r2SCAN (our DFT code, free layers: 2, layers: 4) predicts that O/Nb(110) has an O adatom adsorption energy (1/4 ML) of -5.02 eV and a work function at 1/4 ML relative to the clean surface of -0.21 eV.
BEEF-vdW (Quantum ESPRESSO) gives the Os/Ir/Ag(111) surface (one Os layer) with adsorbed oxygen an O adatom adsorption energy (1/4 ML) of -3.51 eV, a differential O chemisorption energy (1/4 → 1/2 ML) of -2.97 eV, a differential adsorption energy of oxygen on going from 1/2 to 1 monolayer of -2.27 eV, a work function at 1/4 ML relative to the clean surface of 0.01 eV and a ν⊥(O) at 1/4 ML of 572 1/cm.
the mean of r2SCAN and BEEF-vdW predicts that chemisorbed oxygen on Mo(110) with +2% lattice strain has an O adatom adsorption energy (1/4 ML) of -4.30 eV, a differential O chemisorption energy (1/4 → 1/2 ML) of -4.02 eV, a differential adsorption energy of oxygen on going from 1/2 to 1 monolayer of -3.50 eV, a work function at 1/4 ML relative to the clean surface of 0.022 eV, a ν⊥(O) at 1/4 ML of 468 1/cm and an energy of surface–subsurface layer interchange in the presence of chemisorbed O of 0.00 eV per atom.
r2SCAN (our DFT code) gives atomic oxygen on the Ti monolayer supported on Mo(110) at a strain of -1.8% an O adatom adsorption energy (1/4 ML) of -6.05 eV, a differential O chemisorption energy (1/4 → 1/2 ML) of -5.56 eV, a differential adsorption energy of oxygen on going from 1/2 to 1 monolayer of -4.52 eV, a work function at 1/4 ML relative to the clean surface of -0.27 eV and a ν⊥(O) at 1/4 ML of 514 1/cm.
PET-MAD (a learned potential) gives O/Ac(111) an O adatom adsorption energy (1/4 ML) of -6.77 eV, a differential O chemisorption energy (1/4 → 1/2 ML) of -6.61 eV, a differential adsorption energy of oxygen on going from 1/2 to 1 monolayer of -5.92 eV and a ν⊥(O) at 1/4 ML of 283 1/cm.
the mean of r2SCAN and BEEF-vdW predicts that oxygen on Ag(111) at +3.6% strain has an O adatom adsorption energy (1/4 ML) of -0.541 eV, a differential O chemisorption energy (1/4 → 1/2 ML) of 0.383 eV, a differential adsorption energy of oxygen on going from 1/2 to 1 monolayer of 1.46 eV, a work function at 1/4 ML relative to the clean surface of 1.12 eV, a ν⊥(O) at 1/4 ML of 319 1/cm and an energy of surface–subsurface layer interchange in the presence of chemisorbed O of 0.00 eV per atom.
the mean of r2SCAN and BEEF-vdW gives O/Th(111) an O adatom adsorption energy (1/4 ML) of -5.42 eV, a differential O chemisorption energy (1/4 → 1/2 ML) of -5.37 eV, a differential adsorption energy of oxygen on going from 1/2 to 1 monolayer of -5.38 eV, a work function at 1/4 ML relative to the clean surface of 0.00 eV, a ν⊥(O) at 1/4 ML of 350 1/cm and an energy of surface–subsurface layer interchange in the presence of chemisorbed O of 0.00 eV per atom.
PET-MAD (a learned potential) gives atomic oxygen on the W–W–Mo(110) surface strained by +2% an O adatom adsorption energy (1/4 ML) of -4.89 eV, a differential O chemisorption energy (1/4 → 1/2 ML) of -5.01 eV, a differential adsorption energy of oxygen on going from 1/2 to 1 monolayer of -4.42 eV and a ν⊥(O) at 1/4 ML of 489 1/cm.
the mean of r2SCAN and BEEF-vdW gives chemisorbed oxygen on Ta(110) with -3.5% lattice strain an O adatom adsorption energy (1/4 ML) of -4.79 eV, a work function at 1/4 ML relative to the clean surface of -0.31 eV and an energy of surface–subsurface layer interchange in the presence of chemisorbed O of 0.00 eV per atom.
r2SCAN (our DFT code) gives oxygen on a monolayer of Pd on Rh on Ir(111) at +1% strain an O adatom adsorption energy (1/4 ML) of -1.10 eV, a differential O chemisorption energy (1/4 → 1/2 ML) of -0.594 eV, a differential adsorption energy of oxygen on going from 1/2 to 1 monolayer of 0.547 eV and a work function at 1/4 ML relative to the clean surface of 0.81 eV.
BEEF-vdW (Quantum ESPRESSO) gives oxygen adsorbed on a single atomic layer of platinum on gold (111) an O adatom adsorption energy (1/4 ML) of -1.52 eV, a differential O chemisorption energy (1/4 → 1/2 ML) of -0.871 eV, a differential adsorption energy of oxygen on going from 1/2 to 1 monolayer of 0.417 eV, a work function at 1/4 ML relative to the clean surface of -0.01 eV and a ν⊥(O) at 1/4 ML of 384 1/cm.
PET-MAD (a learned potential) predicts that oxygen adsorbed on a single atomic layer of palladium over iridium on silver (111) subjected to +2% strain has an O adatom adsorption energy (1/4 ML) of -2.62 eV, a differential O chemisorption energy (1/4 → 1/2 ML) of -2.02 eV, a differential adsorption energy of oxygen on going from 1/2 to 1 monolayer of -1.18 eV and a ν⊥(O) at 1/4 ML of 388 1/cm.
PET-MAD (a learned potential) gives oxygen on Al(111) at -0.5% strain an O adatom adsorption energy (1/4 ML) of -5.41 eV, a differential O chemisorption energy (1/4 → 1/2 ML) of -5.65 eV, a differential adsorption energy of oxygen on going from 1/2 to 1 monolayer of -6.02 eV and a ν⊥(O) at 1/4 ML of 401 1/cm.
BEEF-vdW (Quantum ESPRESSO) predicts that oxygen on a monolayer of Pt on Rh on Ru(0001) at +2% strain has an O adatom adsorption energy (1/4 ML) of -0.712 eV, a differential O chemisorption energy (1/4 → 1/2 ML) of -0.194 eV, a differential adsorption energy of oxygen on going from 1/2 to 1 monolayer of 0.654 eV and a ν⊥(O) at 1/4 ML of 433 1/cm.
PET-MAD (a learned potential) gives atomic oxygen on the Pd monolayer supported on Ir(111) at a strain of -0.5% an O adatom adsorption energy (1/4 ML) of -2.00 eV, a differential O chemisorption energy (1/4 → 1/2 ML) of -1.17 eV, a differential adsorption energy of oxygen on going from 1/2 to 1 monolayer of 0.2 eV and a ν⊥(O) at 1/4 ML of 478 1/cm.
the mean of r2SCAN and BEEF-vdW gives chemisorbed oxygen on Pt(111) with +1% lattice strain an O adatom adsorption energy (1/4 ML) of -1.16 eV, a differential O chemisorption energy (1/4 → 1/2 ML) of -0.669 eV, a work function at 1/4 ML relative to the clean surface of 0.14 eV, a ν⊥(O) at 1/4 ML of 442 1/cm and an energy of surface–subsurface layer interchange in the presence of chemisorbed O of 0.00 eV per atom.
PET-MAD (a learned potential) predicts that chemisorbed oxygen on Be(0001) with +4% lattice strain has an O adatom adsorption energy (1/4 ML) of -4.80 eV, a differential O chemisorption energy (1/4 → 1/2 ML) of -5.23 eV, a differential adsorption energy of oxygen on going from 1/2 to 1 monolayer of -5.00 eV and a ν⊥(O) at 1/4 ML of 393 1/cm.
PET-MAD (a learned potential) gives atomic oxygen on the Cu monolayer supported on Ni(111) at a strain of -2.5% an O adatom adsorption energy (1/4 ML) of -2.30 eV, a differential O chemisorption energy (1/4 → 1/2 ML) of -0.684 eV, a differential adsorption energy of oxygen on going from 1/2 to 1 monolayer of 1.11 eV and a ν⊥(O) at 1/4 ML of 530 1/cm.
the mean of r2SCAN and BEEF-vdW predicts that oxygen on Pd(111) at -2.2% strain has an O adatom adsorption energy (1/4 ML) of -1.24 eV, a differential O chemisorption energy (1/4 → 1/2 ML) of -0.414 eV, a differential adsorption energy of oxygen on going from 1/2 to 1 monolayer of 0.961 eV, a ν⊥(O) at 1/4 ML of 463 1/cm and an energy of surface–subsurface layer interchange in the presence of chemisorbed O of 0.00 eV per atom.
r2SCAN (our DFT code, four layers) gives oxygen adsorbed on a single atomic layer of cobalt over ruthenium on osmium (0001) subjected to -4% strain an O adatom adsorption energy (1/4 ML) of -3.11 eV, a differential O chemisorption energy (1/4 → 1/2 ML) of -2.59 eV, a work function at 1/4 ML relative to the clean surface of 0.51 eV and a ν⊥(O) at 1/4 ML of 415 1/cm.
r2SCAN (VASP) predicts that oxygen on Ir(111) at -4.5% strain has an O adatom adsorption energy (1/4 ML) of -1.47 eV, a differential O chemisorption energy (1/4 → 1/2 ML) of -0.981 eV, a work function at 1/4 ML relative to the clean surface of 0.47 eV and a ν⊥(O) at 1/4 ML of 550 1/cm.
PET-MAD (a learned potential) predicts that chemisorbed oxygen on Rh(111) with +0.8% lattice strain has an O adatom adsorption energy (1/4 ML) of -3.01 eV, a differential O chemisorption energy (1/4 → 1/2 ML) of -2.47 eV, a differential adsorption energy of oxygen on going from 1/2 to 1 monolayer of -1.43 eV and a ν⊥(O) at 1/4 ML of 506 1/cm.
BEEF-vdW (Quantum ESPRESSO) predicts that oxygen adsorbed on a single atomic layer of silver on gold (111) has an O adatom adsorption energy (1/4 ML) of -0.261 eV, a work function at 1/4 ML relative to the clean surface of 1.3 eV and a ν⊥(O) at 1/4 ML of 350 1/cm.
r2SCAN (VASP, free layers: 2, k points: 12, layers: 4) gives oxygen on Zr(0001) at -2% strain an O adatom adsorption energy (1/4 ML) of -6.19 eV, a differential O chemisorption energy (1/4 → 1/2 ML) of -6.03 eV, a differential adsorption energy of oxygen on going from 1/2 to 1 monolayer of -5.30 eV, a work function at 1/4 ML relative to the clean surface of -0.20 eV and a ν⊥(O) at 1/4 ML of 429 1/cm.